Simulation summary

| Formula | Space group | Method | Result |
|---|---|---|---|
| monoclinic Ba<sub>7</sub>Au<sub>4</sub>Zn | Cm, #8 | r2SCAN | plasma energy 1.86 eV; RMS Fermi velocity 2.92 ×10⁵ m/s; electrical resistivity times electron MFP 44.1 ×10⁻¹⁶ Ω m²; ω<sub>p</sub>,min 1.74 eV; ħω_p (max) 2.03 eV; ρ<sub>0λ</sub> along the best axis 36.3 ×10⁻¹⁶ Ω m² |
| antiperovskite Fe<sub>3</sub>RhN | - | r2SCAN | plasma energy 3.35 eV; RMS Fermi velocity 2.82 ×10⁵ m/s; electrical resistivity times electron MFP 14.2 ×10⁻¹⁶ Ω m²; spin polarization of the current -10 % |
| orthorhombic Ti<sub>6</sub>ZnIn<sub>5</sub> | Cmmm, #65 | r2SCAN | plasma energy 2.96 eV; RMS Fermi velocity 4.39 ×10⁵ m/s; electrical resistivity times electron MFP 26.7 ×10⁻¹⁶ Ω m²; ω<sub>p</sub>,min 1.90 eV; ħω_p (max) 3.55 eV; ρ<sub>0λ</sub> along the best axis 18.7 ×10⁻¹⁶ Ω m² |
| 9R-BaRhO<sub>3</sub> | - | r2SCAN | plasma energy 1.00 eV; RMS Fermi velocity 1.47 ×10⁵ m/s; electrical resistivity times electron MFP 82.7 ×10⁻¹⁶ Ω m²; ω<sub>p</sub>,min 0.72 eV; ħω_p (max) 1.41 eV; ρ<sub>0λ</sub> along the best axis 50.7 ×10⁻¹⁶ Ω m² |
| monoclinic Ba<sub>2</sub>Ir<sub>2</sub>Ge<sub>2</sub>B | C2/m, #12 | r2SCAN | plasma energy 3.06 eV; RMS Fermi velocity 5.08 ×10⁵ m/s; electrical resistivity times electron MFP 27.9 ×10⁻¹⁶ Ω m²; ω<sub>p</sub>,min 1.77 eV; ħω_p (max) 4.24 eV; ρ<sub>0λ</sub> along the best axis 15.1 ×10⁻¹⁶ Ω m² |
| orthorhombic Cr<sub>2</sub>Rh<sub>5</sub>Ir | Amm2, #38 | r2SCAN | plasma energy 4.29 eV; RMS Fermi velocity 3.13 ×10⁵ m/s; electrical resistivity times electron MFP 9.04 ×10⁻¹⁶ Ω m²; ω<sub>p</sub>,min 3.38 eV; ħω_p (max) 4.69 eV; ρ<sub>0λ</sub> along the best axis 7.76 ×10⁻¹⁶ Ω m² |
| orthorhombic Mg<sub>6</sub>AgZn<sub>5</sub> | Cmmm, #65 | r2SCAN | plasma energy 7.51 eV; RMS Fermi velocity 11.4 ×10⁵ m/s; electrical resistivity times electron MFP 10.5 ×10⁻¹⁶ Ω m²; ω<sub>p</sub>,min 7.23 eV; ħω_p (max) 7.66 eV; ρ<sub>0λ</sub> along the best axis 9.94 ×10⁻¹⁶ Ω m² |
| tetragonal HfTi<sub>2</sub>Zn | P4/mmm, #123 | r2SCAN | plasma energy 2.50 eV; RMS Fermi velocity 2.30 ×10⁵ m/s; electrical resistivity times electron MFP 20.7 ×10⁻¹⁶ Ω m²; ω<sub>p</sub>,min 2.18 eV; ħω_p (max) 3.04 eV; ρ<sub>0λ</sub> along the best axis 15.4 ×10⁻¹⁶ Ω m² |